[r²SCAN] Sc₃Zr₃NiTe₂ (P6̄2m, hexagonal): bandwidth of hyperbolic dispersion = 0.00 eV, average interband dielectric loss factor ε″ over the 800–2500 nm band = 33
[r2SCAN shifted to the HSE06 gap] Tl₄CdV₅O₁₅Cl (P4, tetragonal): direct absorption onset at α = 1 μm⁻¹ = 3.13 eV, computed offset of the absorption onset above the band gap = 0.23 eV, direct absorption onset at α = 10 μm⁻¹ = 3.81 eV, 589 nm absorption coefficient due to k-conserving transitions = 0.00 per μm, ideal PCE at 0.5 μm absorber thickness (direct transitions only) = 3.6 %
[r²SCAN] Ca3LaNi8 (R3m) (remark: metallic, and in good metals electrons carry most of the heat): ratio of bulk modulus to shear modulus = 2.69, compressional wave velocity = 4.79 km/s, transverse sound velocity = 2.39 km/s, Debye-averaged speed of sound = 2.68 km/s, Debye characteristic temperature = 321 K, lower limit of lattice thermal conductivity = 0.86 W m⁻¹ K⁻¹
[r²SCAN] AcIO₅ (C2/c, monoclinic): mean atomic volume = 16.2 Å^3/atom
[r2SCAN+rVV10] Ba₂GaTiS₅ (Cmc2₁, orthorhombic): computed band-gap energy = 0.63 eV
[r²SCAN] LaIr₄Ge₂ (P4₂/mnm, tetragonal): interband contribution to ε2 at 0.5 eV = 26, interband contribution to ε2 at 0.75 eV = 21, interband contribution to ε2 at 1 eV = 22, interband contribution to ε2 at 1.25 eV = 28, interband contribution to ε2 at 1.5 eV = 26, interband contribution to ε2 at 2 eV = 24
[r2SCAN shifted to the HSE06 gap] MoO3 (Pm-3m): 589 nm absorption coefficient due to k-conserving transitions = 36 per μm, ideal PCE at 0.5 μm absorber thickness (direct transitions only) = 7.6 %
[r²SCAN] Mg₂MnPd₉ (P4/mmm, tetragonal): maximum ρλ over the transport axes = 12.3 ×10⁻¹⁶ Ω m²
[r²SCAN] YMn₂Al (Pmc2₁, orthorhombic): mean Y Bader volume = 17.2 Å³, mean Mn Bader volume = 17.8 Å³, mean Al Bader volume = 23.9 Å³
[r²SCAN] Sr3BN3 (P4/mmm): ratio of bulk modulus to shear modulus = 3.44, compressional wave velocity = 4.85 km/s, transverse sound velocity = 2.22 km/s, Debye-averaged speed of sound = 2.50 km/s, Debye characteristic temperature = 286 K, lower limit of lattice thermal conductivity = 0.77 W m⁻¹ K⁻¹
[r²SCAN] FeCoRh₄Ga₂ (P4/mmm, tetragonal): elastic shear modulus = 103 GPa, Young's modulus = 267 GPa, Poisson coefficient = 0.30, crystallographic density Dx = 10.4 g cm⁻³, B = 219 GPa, universal elastic anisotropy (AU) = 0.20
[r²SCAN] HfFe₅P₃ (P2₁/m, monoclinic): formation enthalpy = -0.57 eV/atom